Simulation summary

Ta5NbSn2 [P-4m2]
functional: DFT-r2SCAN
calculated band gap: 0.00 eV